Computed values

- Co₅Ru₁₃H₂ (P3m1): DFT-PBEsol formation energy 0.02 eV/atom
- K2HgTe2 (Ibam): DFT (r2SCAN) formation energy -0.91 eV/atom
- Lu3Ni2CuAl3 (P-62m): DFT (r2SCAN) formation energy -0.57 eV/atom
- CsMnCu3As2 (P21/m): r2SCAN+rVV10 formation energy -0.30 eV/atom
- Ba₃ScSe₄F (I4/mcm): DFT (r2SCAN) formation energy -2.44 eV/atom
- Zr₃CdAl₃ (P6̄m2), treated as non-magnetic: DFT (r2SCAN) formation energy -0.33 eV/atom
- UNb₂B₄ (Immm): DFT (r2SCAN) formation energy -0.55 eV/atom
- CoVO(PO₄) (C2/c): DFT-PBEsol formation energy -1.92 eV/atom
- Cs₅GdS₄ (R3): DFT-PBE formation energy -1.24 eV/atom
- Rb₂AgLuCl₆ (Fm3̄m): hybrid DFT (HSE06) formation energy -1.97 eV/atom
- Ba₃FeO₅ (Cm): r2SCAN+U formation energy -2.44 eV/atom
- Al₃H₉S₂O₁₅ (R3m): r2SCAN+rVV10 formation energy -1.82 eV/atom